CrMgRbBr6, (11-20) film, about 10 Å thick, with Cl for the outermost Br / PBEsol / theoretical band gap: 0.8 eV
ZrHf3N3 (No. 160) / HSE06 (remark: doubtful: the average over energy may be far from the value at the Fermi level itself, and can even change the other way) / density of states within about 0.2 eV of the Fermi level: 0.450 states/eV per atom
Ga2La (No. 191) / SevenNet-0 (machine-learned potential) / bulk modulus: 66 GPa
BaRhPd2Ga4 (R-3m), (11-20) surface, 8.5 Å film / PBEsol / density of states within about 0.2 eV of the Fermi level: 0.460 states/eV per atom